According to DFT (r2SCAN), MnPd8 in #139 has a N(E) within ~0.2 eV of EF of 0.857 states/eV per atom, a spin polarization near the Fermi level of -30.22 % and a largest single-site spin moment (m_max) of 4.264 μ_B. At the rSCAN level, Ta2Pd in #140 shows a N(E) within ~0.2 eV of EF of 0.880 states/eV per atom.